We ran r2SCAN meta-GGA on RhMg2Cs2Sb3O12 (P-4) and found that its formation energy per atom is -1.87 eV per atom.